Computed values

Within DD-r2SCAN, a nearest-neighbor Zn_Al–Zn_Al pair in wurtzite aluminium nitride (P63mc) (minimum-energy configuration at every charge state) (remark: not checked against measurements) is found to have a lowest principal value of the elastic dipole (positive if it expands the crystal) (charge -1, Fermi level at the valence band top) of 2.1 eV, a middle principal value of the elastic dipole (positive if it expands the crystal) (charge -1, Fermi level at the valence band top) of 15.7 eV and a highest principal value of the elastic dipole (positive if it expands the crystal) (charge -1, Fermi level at the valence band top) of 15.9 eV.
Within HSE06, a nearest-neighbor Hf_Al–Ge_Al pair in corundum (aluminum(III) oxide) (minimum-energy configuration at every charge state) (remark: not checked against measurements) is found to have a lowest principal value of the elastic dipole (positive if it expands the crystal) (charge 0) of 27.5 eV, a middle principal value of the elastic dipole (positive if it expands the crystal) (charge 0) of 34.2 eV and a highest principal value of the elastic dipole (positive if it expands the crystal) (charge 0) of 34.2 eV.
A nearest-neighbor Zn_Si–Zn_Si pair in diamond cubic elemental silicon (Fd-3m) (minimum-energy configuration at every charge state) was studied in DD-r2SCAN, where its lowest principal value of the elastic dipole (positive if it expands the crystal) (charge -2, Fermi level at the valence band top) equals -5.4 eV, its middle principal value of the elastic dipole (positive if it expands the crystal) (charge -2, Fermi level at the valence band top) equals 8.1 eV and its highest principal value of the elastic dipole (positive if it expands the crystal) (charge -2, Fermi level at the valence band top) equals 8.1 eV.
Within DD-r2SCAN, a nearest-neighbor Zn_Sn–Nb_Sn pair in rutile tin(IV) oxide (P42/mnm) (minimum-energy configuration at every charge state) (remark: the supercell may bias an open shell's anisotropy; not checked against measurements) is found to have a lowest principal value of the elastic dipole (positive if it expands the crystal) (charge 0) of -5.7 eV, a middle principal value of the elastic dipole (positive if it expands the crystal) (charge 0) of -2.7 eV and a highest principal value of the elastic dipole (positive if it expands the crystal) (charge 0) of 8.7 eV.
The Cd_Ga defect in β-gallium sesquioxide (minimum-energy configuration at every charge state) was studied in r2SCAN (remark: the supercell may bias an open shell's anisotropy; not checked against measurements), where its lowest principal value of the elastic dipole (positive if it expands the crystal) (charge 0) equals 9.5 eV, its middle principal value of the elastic dipole (positive if it expands the crystal) (charge 0) equals 11.6 eV and its highest principal value of the elastic dipole (positive if it expands the crystal) (charge 0) equals 11.8 eV.
Within r2SCAN, a nearest-neighbor Ti_Hf–Al_Hf pair in polar orthorhombic hafnium(IV) oxide (Pca21) (minimum-energy configuration at every charge state) (remark: the pair may not be bound; the supercell may bias an open shell's anisotropy; not checked against measurements) is found to have a lowest principal value of the elastic dipole (positive if it expands the crystal) (charge -3, Fermi level at the valence band top) of -1.3 eV, a middle principal value of the elastic dipole (positive if it expands the crystal) (charge -3, Fermi level at the valence band top) of 2.7 eV and a highest principal value of the elastic dipole (positive if it expands the crystal) (charge -3, Fermi level at the valence band top) of 11.6 eV.
Within r2SCAN, a nearest-neighbor Zn_Ga–Mn_Ga pair in hexagonal gallium mononitride (minimum-energy configuration at every charge state) (remark: not checked against measurements) is found to have a lowest principal value of the elastic dipole (positive if it expands the crystal) (charge 0) of -1.5 eV, a middle principal value of the elastic dipole (positive if it expands the crystal) (charge 0) of -0.6 eV and a highest principal value of the elastic dipole (positive if it expands the crystal) (charge 0) of 5.0 eV.
Within r2SCAN, a nearest-neighbor As_Ge–Al_Ge pair in rutile germanium(IV) oxide (minimum-energy configuration at every charge state) (remark: not checked against measurements) is found to have a lowest principal value of the elastic dipole (positive if it expands the crystal) (charge 0) of -4.0 eV, a middle principal value of the elastic dipole (positive if it expands the crystal) (charge 0) of -2.8 eV and a highest principal value of the elastic dipole (positive if it expands the crystal) (charge 0) of -1.4 eV.
Within DD-r2SCAN, a nearest-neighbor Sr_Hf–N_O pair in HfZrO4 (hafnium zirconate) (Pc) (ordered alloy, ground-state structure in each charge state) (remark: the supercell may bias an open shell's anisotropy; not checked against measurements) is found to have a lowest principal value of the elastic dipole (positive if it expands the crystal) (charge +2, Fermi level at the valence band top) of 15.4 eV, a middle principal value of the elastic dipole (positive if it expands the crystal) (charge +2, Fermi level at the valence band top) of 22.6 eV and a highest principal value of the elastic dipole (positive if it expands the crystal) (charge +2, Fermi level at the valence band top) of 34.1 eV.
Within DD-r2SCAN, a nearest-neighbor Ti_Hf–B_Si pair in hafnon (hafnium(IV) silicate) (minimum-energy configuration at every charge state) (remark: the pair may not be bound; the supercell may bias an open shell's anisotropy; not checked against measurements) is found to have a lowest principal value of the elastic dipole (positive if it expands the crystal) (charge -3, Fermi level at the valence band top) of 0.7 eV, a middle principal value of the elastic dipole (positive if it expands the crystal) (charge -3, Fermi level at the valence band top) of 1.6 eV and a highest principal value of the elastic dipole (positive if it expands the crystal) (charge -3, Fermi level at the valence band top) of 6.1 eV.
Within HSE06, F on O's site next to Ge on Si's site in α-quartz SiO2 (P3221) (in its lowest form at each charge) (remark: not checked against measurements) is found to have a lowest principal value of the elastic dipole (positive if it expands the crystal) (charge -1, Fermi level at the valence band top) of -1.5 eV, a middle principal value of the elastic dipole (positive if it expands the crystal) (charge -1, Fermi level at the valence band top) of -0.6 eV and a highest principal value of the elastic dipole (positive if it expands the crystal) (charge -1, Fermi level at the valence band top) of 4.6 eV.
Within HSE06, a nearest-neighbor N_O–N_O pair in monoclinic zirconium(IV) oxide (minimum-energy configuration at every charge state) (remark: the spin is unsure; the supercell may bias an open shell's anisotropy; not checked against measurements) is found to have a lowest principal value of the elastic dipole (positive if it expands the crystal) (charge +2, Fermi level at the valence band top) of 2.1 eV, a middle principal value of the elastic dipole (positive if it expands the crystal) (charge +2, Fermi level at the valence band top) of 5.4 eV and a highest principal value of the elastic dipole (positive if it expands the crystal) (charge +2, Fermi level at the valence band top) of 11.4 eV.
Be on Si's site next to Ti on Si's site in 4H-SiC (P63mc) (in its lowest form at each charge) was studied in DD-r2SCAN (remark: the spin is unsure; not checked against measurements), where its lowest principal value of the elastic dipole (positive if it expands the crystal) (charge 0) equals 2.3 eV, its middle principal value of the elastic dipole (positive if it expands the crystal) (charge 0) equals 7.1 eV and its highest principal value of the elastic dipole (positive if it expands the crystal) (charge 0) equals 10.3 eV.
Within r2SCAN, a nearest-neighbor C_Si–Al_Si pair in beta-trisilicon tetranitride (P63/m) (minimum-energy configuration at every charge state) (remark: the pair may not be bound; the supercell may bias an open shell's anisotropy; not checked against measurements) is found to have a lowest principal value of the elastic dipole (positive if it expands the crystal) (charge -2, Fermi level at the valence band top) of -6.5 eV, a middle principal value of the elastic dipole (positive if it expands the crystal) (charge -2, Fermi level at the valence band top) of -1.2 eV and a highest principal value of the elastic dipole (positive if it expands the crystal) (charge -2, Fermi level at the valence band top) of 16.1 eV.
A nearest-neighbor S_C–B_C pair in cubic diamond (carbon) (minimum-energy configuration at every charge state) was studied in HSE06, where its lowest principal value of the elastic dipole (positive if it expands the crystal) (charge 0) equals 16.7 eV, its middle principal value of the elastic dipole (positive if it expands the crystal) (charge 0) equals 24.1 eV and its highest principal value of the elastic dipole (positive if it expands the crystal) (charge 0) equals 41.4 eV.
Within HSE06, a nearest-neighbor Cu_Ga–As_Ga pair in zinc blende gallium monoarsenide (F-43m) (minimum-energy configuration at every charge state) is found to have a lowest principal value of the elastic dipole (positive if it expands the crystal) (charge +1, Fermi level at the valence band top) of -4.6 eV, a middle principal value of the elastic dipole (positive if it expands the crystal) (charge +1, Fermi level at the valence band top) of 1.3 eV and a highest principal value of the elastic dipole (positive if it expands the crystal) (charge +1, Fermi level at the valence band top) of 2.0 eV.
The Pd_In defect in zinc blende indium monophosphide (minimum-energy configuration at every charge state) was studied in HSE06 (remark: the spin is unsure), where its lowest principal value of the elastic dipole (positive if it expands the crystal) (charge -1, Fermi level at the valence band top) equals -7.9 eV, its middle principal value of the elastic dipole (positive if it expands the crystal) (charge -1, Fermi level at the valence band top) equals -7.2 eV and its highest principal value of the elastic dipole (positive if it expands the crystal) (charge -1, Fermi level at the valence band top) equals -1.1 eV.
The N_i defect in wurtzite beryllium monoxide (P63mc) (in the lowest-energy configuration along its migration path) was studied in r2SCAN (remark: not checked against measurements), where its lowest principal value of the elastic dipole (positive if it expands the crystal) (charge -3, Fermi level at the valence band top) equals 23.8 eV, its middle principal value of the elastic dipole (positive if it expands the crystal) (charge -3, Fermi level at the valence band top) equals 34.4 eV and its highest principal value of the elastic dipole (positive if it expands the crystal) (charge -3, Fermi level at the valence band top) equals 42.7 eV.
Within DD-r2SCAN, Ni on Al's site in rhombohedral LaAlO3 (R-3c) (in its lowest form at each charge) (remark: rough, as the host's stress is far from linear; not checked against measurements) is found to have a lowest principal value of the elastic dipole (positive if it expands the crystal) (charge +1, Fermi level at the valence band top) of -1.8 eV, a middle principal value of the elastic dipole (positive if it expands the crystal) (charge +1, Fermi level at the valence band top) of -1.3 eV and a highest principal value of the elastic dipole (positive if it expands the crystal) (charge +1, Fermi level at the valence band top) of -1.3 eV.
Within DD-r2SCAN, a nearest-neighbor H_i–Hf_La pair in A-type lanthanum sesquioxide (minimum-energy configuration at every charge state) (remark: not checked against measurements) is found to have a lowest principal value of the elastic dipole (positive if it expands the crystal) (charge 0) of -5.3 eV, a middle principal value of the elastic dipole (positive if it expands the crystal) (charge 0) of -2.8 eV and a highest principal value of the elastic dipole (positive if it expands the crystal) (charge 0) of 2.6 eV.
Na on Zn's site next to S on O's site in wurtzite ZnO (P63mc) (in its lowest form at each charge) was studied in r2SCAN (remark: the pair may not be bound; not checked against measurements), where its lowest principal value of the elastic dipole (positive if it expands the crystal) (charge -1, Fermi level at the valence band top) equals 12.0 eV, its middle principal value of the elastic dipole (positive if it expands the crystal) (charge -1, Fermi level at the valence band top) equals 14.3 eV and its highest principal value of the elastic dipole (positive if it expands the crystal) (charge -1, Fermi level at the valence band top) equals 14.3 eV.
Within PBEsol, a nearest-neighbor Vac_Al–Sn_Al pair in zinc blende aluminium arsenide (F-43m) (in the lowest-energy configuration along its migration path) (remark: a rival form or path lies close; not checked against measurements) is found to have a lowest principal value of the elastic dipole (positive if it expands the crystal) (charge -2, Fermi level at the valence band top) of -4.8 eV, a middle principal value of the elastic dipole (positive if it expands the crystal) (charge -2, Fermi level at the valence band top) of -3.5 eV and a highest principal value of the elastic dipole (positive if it expands the crystal) (charge -2, Fermi level at the valence band top) of -3.0 eV.
A nearest-neighbor Ca_Y–Ca_Y pair in C-type yttrium sesquioxide (minimum-energy configuration at every charge state) was studied in r2SCAN (remark: not checked against measurements), where its lowest principal value of the elastic dipole (positive if it expands the crystal) (charge 0) equals 0.0 eV, its middle principal value of the elastic dipole (positive if it expands the crystal) (charge 0) equals 8.8 eV and its highest principal value of the elastic dipole (positive if it expands the crystal) (charge 0) equals 10.8 eV.
A nearest-neighbor Vac_N–B_Si pair in sinoite (disilicon dinitride oxide) (minimum-energy configuration at every charge state) was studied in r2SCAN (remark: the pair may not be bound; not checked against measurements), where its lowest principal value of the elastic dipole (positive if it expands the crystal) (charge -2, Fermi level at the valence band top) equals -4.3 eV, its middle principal value of the elastic dipole (positive if it expands the crystal) (charge -2, Fermi level at the valence band top) equals 7.2 eV and its highest principal value of the elastic dipole (positive if it expands the crystal) (charge -2, Fermi level at the valence band top) equals 12.0 eV.